Computed values

Calculations on Ge substituting for Pb (site 1 of 2) in Pb3SnSe4 (Pmn21) (1/12 substitution) with BEEF-vdW yield a calculated gap between filled and empty levels of 0.179 eV.
Calculations on In substituting for W in TaWS2Se2 (P3m1) (1 in 4) with rev-vdW-DF2 yield a density of states within about 0.4 eV of the Fermi level of 0.598 states/eV per atom.
Calculations on a neutral Sr vacancy in Sr2La4Sn3O2 (I4/mmm) (cell size N_atoms = 33) with DFT-r2SCAN yield a calculated gap between filled and empty levels of 0.000 eV.
With DFT-HSE06, we obtain for a (110)-oriented film of LiNi2Si (thickness ~10 Å, Mg replacing the outermost Li atoms) a work function of 3.83 eV.
With DFT-HSE06, we obtain for Zr8C3N4O (R-3m) a density of states within about 0.4 eV of the Fermi level of 0.222 states/eV per atom.
With DFT-r2SCAN, we obtain for Pd2CuIn3 (P4/mmm) a lattice constant a of 3.303 Å, a lattice constant c of 9.468 Å, a density of 9.983 g/cm³, a mean distance to the nearest neighbour of 2.812 Å and a mean distance from Cu to its 14 nearest neighbours of 2.988 Å.
Calculations on the (100) surface of CoPSe (P21/c) (11.1 Å film) with DFT-PBEsol yield an electron affinity of 4.65 eV.
With DFT-PBEsol, we obtain for neutral antisite Cu on the Co sublattice in Nb2Co3Cu (R-3m) (24-atom cell, chemical potentials of the pure elements) (remark: doubtful: the cells may be in different spin or electronic states, so their differences needn't come from the stated change) a formation energy of 0.41 eV.
Calculations on Au substituting for Mg in MgZn3S4 (I-42m) (1/4 substitution) with mBJ (remark: doubtful) yield a net spin moment of the cell of 1 μB.
With DFT (LDA), we obtain for a (100)-oriented orthorhombic calcium metaplumbate surface (11.8 Å thick) (remark: doubtful: it includes the strain energy of another functional's geometry) a surface energy of 1.28 J/m2.
Calculations on Sn4SbAs2 (I-42m) with DFT (LDA) (remark: doubtful: it includes the strain energy of another functional's geometry) yield a formation energy of 0.02 eV/atom.
With WC, we obtain for a (001)-oriented BaIrIn2 surface (Cmcm) (8.1 Å thick) a density of states within about 0.2 eV of the Fermi level of 0.676 states/eV per atom.
With MACE-MPA-0 (machine-learned potential), we obtain for PdIn2 (Fddd) a bulk modulus of 73 GPa.
Calculations on a (110)-oriented zinc blende indium phosphide surface (F-43m) (14.5 Å thick) with mBEEF yield a calculated smallest direct gap of 1.494 eV. As measured, bulk InP (F-43m) has a band gap of 1.35 eV (300 K).
Calculations on a neutral Zn vacancy (site 2 of 6) in CdZn3O4 (Pm) (cell size N_atoms = 32) with DFT-r2SCAN yield a mean outward shift of the defect site's first shell of neighbours of 0.220 Å and a largest shift of a host atom of 0.262 Å.
Calculations on Bi substituting for Zn in Ag2ZnI4 (Pmn21) (1 in 4) with DFT-HSE06 yield a calculated widest gap near the Fermi level of 1.392 eV, a calculated gap between filled and empty levels of 1.392 eV, a net spin moment of the cell of 1 μB and a largest spin moment on one atom of 0.450 μB.
With vdW-DF2, we obtain for Cl substituting for C (site 1 of 4) in Hf5ZrC4N2 (P3m1) (1/16 substitution) (remark: doubtful: it includes the strain energy of another functional's geometry) a substitution energy of 3.47 eV.
With DFT-PBEsol, we obtain for RaMg2S3 (Immm) a hole mass (harmonic mean over directions) of 0.466 m_e, a shear modulus (Hill average) of 31.87 GPa, a Young's modulus (Hill average) of 80.65 GPa, a Poisson's ratio (Hill average) of 0.265 and a longitudinal speed of sound in a polycrystal of 4.759 km/s.
With DFT-r2SCAN, we obtain for a neutral Al vacancy (next to 1 Ag, 8 Al, 1 Cu and 2 W) in W2AgCuAl8 (P312) (cell size N_atoms = 36) a density of states within about 0.4 eV of the Fermi level of 0.496 states/eV per atom.
Calculations on Cl substituting for O (site 1 of 7) in Y3TaO7 (P-1) (1/28 substitution) with BEEF-vdW (remark: doubtful: it includes the strain energy of another functional's geometry) yield a substitution energy of 3.59 eV.
Calculations on a (110)-oriented film of Sr3Pd2Ge4 (thickness: approx. 8 Å, indexing: ordered cell) with vdW-DF3-opt2 yield a work function of 3.66 eV.
With DFT-HSE06, we obtain for a (100) film of Rb3NiO2 (about 9 Å thick) a magnetic moment of 0.17 μB/atom.
With r2SCAN+rVV10, we obtain for a neutral Hf vacancy (11-fold site) in Hf6NiTe2 (P31m) (cell size N_atoms = 27) a density of states within about 0.4 eV of the Fermi level of 0.609 states/eV per atom.
With DFT-PBEsol, we obtain for CsAg2Br3 (Cmcm) a formation energy of -0.92 eV/atom.